## cooperite (platinum(II) sulfide), biaxially strained by -2% in the (001) plane
DFT (PBEsol) results
out-of-plane strain normal to (001): 1.760 %